Compound & Symmetry & Theory & Result \\
\hline
MgMn2ReO6 & R3 & PBE+U & magnetic moment 0.10 μB/atom \\
IrCoSr2O6 & P-1, triclinic & r2SCAN+U & magnetic moment 0.40 μB/atom \\
GaZn2AsTe2 & Pmn2_1, orthorhombic & r2SCAN+rVV10 & E_f -0.47 eV atom⁻¹ \\
TaInF6 & R-3, rhombohedral & r2SCAN & theoretical density 5.23 g/cm^3; cohesive energy 5.09 eV atom⁻¹ \\